1. NdCu3Fe4O12 [Im-3]: r2SCAN+U 1D u_rms(Nd) at 298 K 0.065 Å, 1D u_rms(Cu) at 298 K 0.059 Å, 1D u_rms(Fe) at 298 K 0.061 Å, 1D u_rms(O) at 298 K 0.071 Å
2. CaSmCuO3Cl [#129]: r²SCAN 1D u_rms(Ca) at 298 K 0.093 Å, 1D u_rms(Sm) at 298 K 0.077 Å, 1D u_rms(Cu) at 298 K 0.073 Å, 1D u_rms(O) at 298 K 0.094 Å, 1D u_rms(Cl) at 298 K 0.112 Å
3. β-Si3N4 [#176]: r²SCAN 1D u_rms(Si) at 298 K 0.050 Å, 1D u_rms(N) at 298 K 0.060 Å
4. MgCd4S5 [R3m]: r2SCAN+rVV10 1D u_rms(Mg) at 298 K 0.122 Å, 1D u_rms(Cd) at 298 K 0.138 Å, 1D u_rms(S) at 298 K 0.122 Å
5. silver palladium platinum sulfide Ag2PdPt3S8 [#10]: r²SCAN 1D u_rms(Ag) at 298 K 0.124 Å, 1D u_rms(Pd) at 298 K 0.074 Å, 1D u_rms(Pt) at 298 K 0.074 Å, 1D u_rms(S) at 298 K 0.085 Å
6. strontium platinum ruthenium oxide Sr2PtRuO6 [#12]: r²SCAN 1D u_rms(Sr) at 298 K 0.086 Å, 1D u_rms(Pt) at 298 K 0.061 Å, 1D u_rms(Ru) at 298 K 0.061 Å, 1D u_rms(O) at 298 K 0.088 Å
7. strontium vanadium oxide Sr2V2O7 [#2]: r²SCAN 1D u_rms(Sr) at 298 K 0.094 Å, 1D u_rms(V) at 298 K 0.078 Å, 1D u_rms(O) at 298 K 0.107 Å
8. nickel chromium sulfide NiCr3S6 [#148]: r²SCAN 1D u_rms(Ni) at 298 K 0.099 Å, 1D u_rms(Cr) at 298 K 0.081 Å, 1D u_rms(S) at 298 K 0.083 Å